Calculated properties

DFT (LDA) run on PbSn2S2Se (space group Cmc21, orthorhombic), (110) face, film thickness 17.0 Å (remark: doubtful: it includes the strain energy of another functional's geometry) finished: E_surf = 0.15 J m⁻²
PET-OMat-S (machine-learned potential) run on Nb2Co2In (space group P4/mbm, tetragonal), (100) face, film thickness 14.0 Å finished: E_surf = 1.93 J m⁻²